Calculated properties

[r2SCAN+rVV10] glassy TaWOx (Ta:W = 85:15) (remark: a learned potential made the glass): harmonic specific heat at 500 K = 0.351 kJ/(kg K), harmonic specific heat at 600 K = 0.364 kJ/(kg K)
[r2SCAN+rVV10] amorphous Si81B12Sr7 oxide (remark: a learned potential made the glass): volumetric mass density = 2.256 g/cc, modulus of elasticity = 50.993 GPa, cation coordination number (mean) = 4.014, average bond distance = 1.706 Å, formation energy relative to the pure elements = -2.928 eV per atom